DFT results

1. amorphous SiO2 with 4.1 OH per 100 Å² of surface, bis(ethylcyclopentadienyl)ruthenium adsorbed on a full inhibitor layer of bis(dimethylamino)dimethylsilane (bound by SiMe2(NMe2)2 + H* → SiC4H12N* + C2H7N; 2.1 per nm²), 1.45 nm² cell, gas at 10 Pa: transition-state theory on ωB97M-V//r2SCAN+rVV10 (remark: not checked against measurements; one patch of a glass that a learned potential made; the slab has a lower form; with estimated vibrations) log₁₀ of the equilibrium fractional surface coverage of the undissociated molecule at 250 °C, reactions excluded -6.4
2. bare TiN(100), (cyclopentadienyl)indium adsorbed, 1.16 nm² cell, gas at 10 Pa: transition-state theory on r2SCAN+rVV10 (remark: not checked against measurements; its electronic state is in doubt) log₁₀ of the equilibrium fractional surface coverage of the undissociated molecule at 250 °C, reactions excluded -5.3
3. OH- and NH-terminated β-Si3N4(0001) (6.0 OH/nm², 6.0 NH/nm²), bis(acetylacetonato)dicarbonylruthenium adsorbed, 1.50 nm² cell, gas at 10 Pa: transition-state theory on optB88-vdW//r2SCAN+rVV10 (remark: not checked against measurements; the slab has a lower form) log₁₀ of the equilibrium fractional surface coverage of the undissociated molecule at 250 °C, reactions excluded -6.2
4. clean tungsten (110) surface, HfCl4 adsorbed on a full inhibitor layer of iodoethane (bound by EtI → C2H4* + I* + ½ H2; 2.7 per nm²), 1.48 nm² cell, gas at 10 Pa: transition-state theory on optB88-vdW//r2SCAN+rVV10 (remark: not checked against measurements; with estimated vibrations) log₁₀ of the equilibrium fractional surface coverage of the undissociated molecule at 250 °C, reactions excluded -7.6
5. amorphous Al2O3 with 7.2 OH per 100 Å² of surface, CF3COOH adsorbed, 1.11 nm² cell, gas at 10 Pa: transition-state theory on ωB97M-V//r2SCAN+rVV10 (remark: not checked against measurements; one patch of a glass that a learned potential made; the slab has a lower form) log₁₀ of the equilibrium fractional surface coverage of the undissociated molecule at 250 °C, reactions excluded -1.9
6. clean copper (111) surface, Mo(CO)6 adsorbed, 0.88 nm² cell, gas at 10 Pa: transition-state theory on r2SCAN+rVV10 log₁₀ of the equilibrium fractional surface coverage of the undissociated molecule at 250 °C, reactions excluded -7.1
7. clean ruthenium (0001) surface, bis(cyclopentadienyl)ruthenium adsorbed on a full inhibitor layer of butylphosphonic acid (bound by BuPO3H2 → PC4H10O3* + ½ H2; 5.7 per nm²), less one molecule per cell,, 1.57 nm² cell, gas at 10 Pa: transition-state theory on rev-vdW-DF2//r2SCAN+rVV10 (remark: not checked against measurements; the reference layer relaxed to a lower form; with estimated vibrations) log₁₀ of the equilibrium fractional surface coverage of the undissociated molecule at 250 °C, reactions excluded -9.0
8. clean molybdenum (110) surface, MoCl5 adsorbed on a full inhibitor layer of acetic acid (bound by AcOH → C2H3O* + O* + ½ H2; 3.9 per nm²), 1.54 nm² cell, gas at 10 Pa: transition-state theory on rev-vdW-DF2//r2SCAN+rVV10 (remark: not checked against measurements; with estimated vibrations) log₁₀ of the equilibrium fractional surface coverage of the undissociated molecule at 400 °C, reactions excluded -1.7
9. amorphous TiO2 with 4.1 OH per 100 Å² of surface, tricarbonyl(trimethylenemethane)ruthenium adsorbed on a full inhibitor layer of aniline (bound by aniline + OH* → C6H6N* + H2O; 2.7 per nm²), 1.46 nm² cell, gas at 10 Pa: transition-state theory on optB88-vdW//r2SCAN+rVV10 (remark: not checked against measurements; one patch of a glass that a learned potential made; with estimated vibrations) log₁₀ of the equilibrium fractional surface coverage of the undissociated molecule at 250 °C, reactions excluded -4.0
10. amorphous HfO2 with 6.7 OH per 100 Å² of surface, dimethylbis(methylcyclopentadienyl)hafnium adsorbed, 1.19 nm² cell, gas at 10 Pa: transition-state theory on ωB97M-V//r2SCAN+rVV10 (remark: not checked against measurements; crowded by its periodic images; one patch of a glass that a learned potential made) log₁₀ of the equilibrium fractional surface coverage of the undissociated molecule at 250 °C, reactions excluded -0.3
11. NH2/NH3-terminated AlN(0001), with NH2 on 3/4 and NH3 on 1/4 of the topmost Al atoms, tetrakis(ethylmethylamido)hafnium adsorbed, 1.00 nm² cell, gas at 10 Pa: transition-state theory on r2SCAN+rVV10 (remark: not checked against measurements; crowded by its periodic images; the polar slab has an unscreened field) log₁₀ of the equilibrium fractional surface coverage of the undissociated molecule at 250 °C, reactions excluded -7.2
12. amorphous Ta2O5 with 4.7 OH per 100 Å² of surface, tetrakis(dimethylamido)hafnium adsorbed on a full inhibitor layer of acetic acid (bound by AcOH + OH* → C2H3O2* + H2O; 3.9 per nm²), less one molecule per cell,, 1.27 nm² cell, gas at 10 Pa: transition-state theory on optB88-vdW//r2SCAN+rVV10 (remark: not checked against measurements; one patch of a glass that a learned potential made; the slab has a lower form; with estimated vibrations) log₁₀ of the equilibrium fractional surface coverage of the undissociated molecule at 250 °C, reactions excluded -5.8